InS, 2D sheet, +1.2% uniaxial strain along the shortest lattice vector by DFT-r2SCAN => mean electron mass 0.26 m_e
CuAu-I AlGaAs$_{2}$ by DFT (LDA) => mean electron mass 0.05 m_e
BaCaHf2O6 [P4/mmm, tetragonal], at the lattice parameters of BaSrHf2O6 by DFT-PBEsol => mean electron mass 0.48 m_e
SnZr$_{2}$Hf$_{2}$O$_{10}$ [R-3m] by DFT-r2SCAN => mean electron mass 1.97 m_e
AlGa$_{4}$SbAs$_{4}$ [I-4m2] by r²SCAN+D3(BJ) => mean electron mass 0.07 m_e
BaAl2ZrO6 [I-42m] by DFT-r2SCAN => mean electron mass 1.84 m_e
Al$_{2}$PCl$_{2}$Br [P2/m] by rev-vdW-DF2 => mean electron mass 0.54 m_e
LiSbF2Br2 [Pmn21] by DFT (LDA) => mean electron mass 1.05 m_e
SnMg$_{2}$GeO$_{6}$ [R3] by SCAN => mean electron mass 0.33 m_e
GeHf$_{2}$O$_{6}$ [C2] by DFT (LDA) => mean electron mass 0.69 m_e
W2Mo2S3Te5 [Pm], -1.5% uniaxial strain along [100] by optB88-vdW => mean electron mass 0.74 m_e
TaYO$_{4}$ [P2$_{1}$], -2% equibiaxial strain in (001) by revPBE => mean electron mass 1.54 m_e
KO$_{3}$Br [R3m], -3% equibiaxial strain in (0001) by PBEsol+D3 (remark: doubtful: it relaxed to a cell whose proportions differ from the given one's by over 8%) => mean electron mass 0.51 m_e
γ-WO$_{3}$ by DFT-r2SCAN (remark: doubtful) => mean electron mass 0.45 m_e; vs experiment: electron mass 0.9 m_e (298 K, approximate value)
B-Nb$_{2}$O$_{5}$, under uniaxial strain of +1% in the [010] direction by DFT-PBE => mean electron mass 1.20 m_e; vs experiment: Nb2O5 (α): electron mass 4 m_e (oxygen-deficient, n-type, Seebeck effect)
Ba2InNbO6 [P4/mmm] by vdW-DF2 (remark: doubtful) => mean electron mass 0.46 m_e